Computed values

DFT-HSE06 predicts that complex of a 4-fold coordinated vacancy with neighboring Nb and Mg atoms in polar HfO2 under Δμ(O) = −4 eV conditions has a first-electron thermal trap depth below the CBM of 2.63 eV, a relaxation energy (1st e⁻) of 1.04 eV and an effective correlation energy U of 0.609 eV.